Simulation summary

With HISS, we obtain for a Si dangling bond (backed by two N and one O) with added F near the interface of Si4O5N2 on Si(001) (4.1 Å deep in a-Si4O5N2, measured from interface 1) (remark: one site in one model; the site was built around H, so may be tight; a lower structure may be missing; not checked against measurements) a F binding energy at fixed charge state q = 0 (free-atom reference, positive = bound) of 5.60 eV, a binding energy Eb with respect to a free F atom (EF at the Si VBM, Eb > 0 if bound) of 5.55 eV, an energy gained on binding a free fluorine atom when the Fermi level lies at silicon mid-gap of 5.60 eV and a binding energy relative to an isolated F atom with the Fermi level at the Si conduction band minimum (positive = bound) of 5.60 eV. With PBE0-D3(BJ)//ωB97X-D3(BJ), we obtain for an intermediate complex in the ligand exchange Rh(CH2CHCH2)3 + BH3 → RhH(CH2CHCH2)2 + BH2CH2CHCH2 in the gas phase (singlet state, old and new bonds both present) (remark: not checked against measurements) an enthalpy at 298 K with respect to the infinitely separated reactants of -119.9 kJ/mol. Calculations on interstitial F in wurtzite GaN (P63mc) (charge -1, atom: F with 6 Ga at 1.98 to 2.56 Å and 6 N at 2.31 to 2.43 Å, part of the defect) with r2SCAN ΔSCF (remark: such values missed their lab check, which had only other elements) yield a F 1s core-level binding energy shift relative to substitutional F on the N site in charge state +2 of -3.53 eV, a F 1s initial-state CLS vs. F_N (q = +2) of -4.13 eV and a final-state screening term in ΔEB(F 1s) relative to F_N(q = +2) of 0.60 eV. Calculations on CHCHCHCCCHO* → CHCCCHO* + C2H2* on Mo(110) with rev-vdW-DF2 (remark: not checked against measurements) yield a ΔE_rxn (species adsorbed separately) of -0.95 eV.